DFT results

crystal  symmetry  experiment  method  result
As3Co2NaTiW  P3m1, No. 156  -  DFT (r2SCAN)  ρ 7.13 g/cm3; decomposition energy (negative if stable) 25 meV/atom; cohesive energy 4.46 eV per atom
Hf2Ti2Nb7Co  P4/mmm  -  DFT (r2SCAN)  ρ 9.03 g/cm3; cohesive energy 6.01 eV per atom; electronic density of states at the Fermi level N(E_F) 1.296 per eV per atom
IrPdPt  P4/nmm, No. 129  -  r²SCAN+rVV10  ρ 18.70 g/cm3; decomposition energy (negative if stable) 20 meV/atom; cohesive energy 6.06 eV per atom; electronic density of states at the Fermi level N(E_F) 1.32 per eV per atom
HfLa4N6Nb2O6Ti  P1, No. 1  -  DFT (r2SCAN)  ρ 7.17 g/cm3; decomposition energy (negative if stable) 11 meV/atom; cohesive energy 6.86 eV per atom
Ba4O19Rh6  I23, No. 197  -  DFT (r2SCAN)  ρ 5.96 g/cm3; decomposition energy (negative if stable) 27 meV/atom; cohesive energy 4.73 eV per atom; electronic density of states at the Fermi level N(E_F) 0.48 per eV per atom
NbReSi  P-62m, No. 189  -  DFT-PBEsol  ρ 11.60 g/cm3; decomposition energy (negative if stable) 6 meV/atom; electronic density of states at the Fermi level N(E_F) 0.76 per eV per atom
Ruddlesden-Popper Al2La2O7Sr  -  -  DFT (r2SCAN)  ρ 6.09 g/cm3; decomposition energy (negative if stable) 8 meV/atom; cohesive energy 6.57 eV per atom
GaGe6Sb  I-42m, No. 121  -  DFT (r2SCAN)  ρ 5.33 g/cm3; decomposition energy (negative if stable) 65 meV/atom; cohesive energy 3.58 eV per atom
Hg2InNaTe4  I-4, No. 82  -  DFT (r2SCAN)  ρ 5.92 g/cm3; decomposition energy (negative if stable) 30 meV/atom; cohesive energy 2.13 eV per atom
CuHfRbS3  Cmcm, No. 63  -  DFT (r2SCAN)  ρ 5.23 g/cm3; decomposition energy (negative if stable) -98 meV/atom; cohesive energy 4.80 eV per atom
Sc4MgHfOs4  P4/m  -  DFT-PBEsol  ρ 11.13 g/cm3; electronic density of states at the Fermi level N(E_F) 0.51 per eV per atom
GaSe  Pnnm  GaSe (hexagonal, layered): density 5.03 g/cm³  r²SCAN+rVV10  ρ 5.20 g/cm3; decomposition energy (negative if stable) 103 meV/atom; cohesive energy 3.44 eV per atom